When La3Au2Sn4 in C2/m, no. 12 is calculated with DFT-PBEsol, the bulk modulus is 68 GPa.

We ran DFT (LDA) on ordered Ga2.5Al0.5NAs2 in Cm, no. 8 (ε = +3% along [001], all other strain components zero) and found that its density of states within about 0.4 eV of the Fermi level is 0.043 states/eV per atom.